Compound & Space group & Theory & Remark & Energy of mixing from BaSrTi2O6 and BaSrZr2O6 in the Fm-3m structure [meV/atom] \\
\hline
BaSrZrTiO6 & F-43m & LDA & doubtful: it includes the strain energy of another functional's geometry & -2.339 \\